Crystal & Space group & System & Method & Remark & Result \\
\hline
cubic SrTiO3 & Pm-3m & neutral Sr vacancy, 40-atom cell & GGA-PBE & doubtful & total spin magnetic moment of the cell 0.029 Bohr magnetons \\
indium(II) telluride & - & cadmium replacing indium in a sheet, 1-in-18 replacement & GGA-PBEsol & doubtful & total spin magnetic moment of the cell 0.500 Bohr magnetons; largest local magnetic moment (spin contribution) 0.038 Bohr magnetons \\
EuRu4P12 & Im-3 & neutral Ru-on-P antisite, 34-atom cell & r²SCAN & - & total spin magnetic moment of the cell 14.38 Bohr magnetons; largest local magnetic moment (spin contribution) 6.638 Bohr magnetons \\
manganese gallium sulfide & I$\bar{4}$ & zinc replacing gallium (site 2 of 2), 25% Zn doping & GGA-PBEsol & - & total spin magnetic moment of the cell 9 Bohr magnetons; largest local magnetic moment (spin contribution) 4.190 Bohr magnetons \\
Hf$_{2}$CoAuSn$_{2}$ & R3m & platinum replacing cobalt, 1-in-4 replacement & GGA-PBE & doubtful & total spin magnetic moment of the cell 0.005 Bohr magnetons; largest local magnetic moment (spin contribution) 0.001 Bohr magnetons \\
Ga2AlN3 & P3m1 & neutral Al vacancy (site 1 of 2), 36-atom cell & GGA-PBE & doubtful & total spin magnetic moment of the cell 2.991 Bohr magnetons \\
ZnGeN2 & R3m & neutral Ge-on-Zn antisite, 28-atom cell & WC & - & total spin magnetic moment of the cell 0.000 Bohr magnetons; largest local magnetic moment (spin contribution) 0.000 Bohr magnetons \\
MgCd$_{3}$Zn$_{2}$O$_{6}$ & P3m1 & copper replacing zinc (site 2 of 2), 25% Cu doping & r²SCAN & - & total spin magnetic moment of the cell 1.089 Bohr magnetons; largest local magnetic moment (spin contribution) 0.706 Bohr magnetons \\
LiYSe$_{2}$ & R$\bar{3}$m & zirconium replacing yttrium, 25% Zr doping & r²SCAN & doubtful: the moment doesn't fit the electron count, so bands are partly filled on this k-mesh & total spin magnetic moment of the cell 0.656 Bohr magnetons; largest local magnetic moment (spin contribution) 0.333 Bohr magnetons \\
trigermanium tetranitride & I$\bar{4}$3d & neutral nitrogen self-interstitial, 28-atom supercell & GGA-PBEsol & - & total spin magnetic moment of the cell 1 Bohr magnetons; largest local magnetic moment (spin contribution) 0.301 Bohr magnetons \\
Cd$_{2}$Hg$_{2}$Cl$_{3}$I$_{5}$ & Pmm2 & gold replacing mercury (next to 4 I), 1-in-4 replacement & PBE+D3 & doubtful & total spin magnetic moment of the cell 0.101 Bohr magnetons; largest local magnetic moment (spin contribution) 0.022 Bohr magnetons \\
zinc-blende gallium monoarsenide & - & neutral arsenic self-interstitial, 32-atom supercell & r²SCAN & doubtful & total spin magnetic moment of the cell 0.926 Bohr magnetons \\
TiSiC$_{2}$ & P6$_{3}$mc & neutral interstitial hydrogen atom, 32-atom supercell & mBJ & doubtful: the moment doesn't fit the electron count, so bands are partly filled on this k-mesh & total spin magnetic moment of the cell 0.865 Bohr magnetons; largest local magnetic moment (spin contribution) 0.120 Bohr magnetons \\
InGa$_{3}$AlP$_{5}$ & R3m & neutral indium on the phosphorus site (site 3 of 5), 40-atom supercell & r²SCAN & doubtful & total spin magnetic moment of the cell 0.222 Bohr magnetons; largest local magnetic moment (spin contribution) 0.018 Bohr magnetons \\
wurtzite ZnO & P63mc & N substituting for O, 12.5% N & PBE+D3 & doubtful: the moment doesn't fit the electron count, so bands are partly filled on this k-mesh & total spin magnetic moment of the cell 0.643 Bohr magnetons; largest local magnetic moment (spin contribution) 0.111 Bohr magnetons \\
Li$_{4}$BaP$_{2}$ & I4$_{1}$/amd & neutral barium vacancy defect, 28-atom supercell & GGA-PBEsol & - & total spin magnetic moment of the cell 2 Bohr magnetons; largest local magnetic moment (spin contribution) 0.118 Bohr magnetons \\